Calculated properties

triclinic Ca2Mn2O2SSe (No. 1), point defect Fe_Mn (9-fold site), 1/8 substitution
functional: DD-RSH-CAM
computed largest energy gap near the Fermi level: 3.635 eV
computed ε(lowest unoccupied) − ε(highest occupied): 3.635 eV
net μ_spin per cell: 1 μB
maximum spin magnetic moment on a single atom: 4.270 μB

monoclinic Pb4SeTe3 (No. 6)
functional: HSE06
computed largest energy gap near the Fermi level: 0.684 eV
computed ε(lowest unoccupied) − ε(highest occupied): 0.684 eV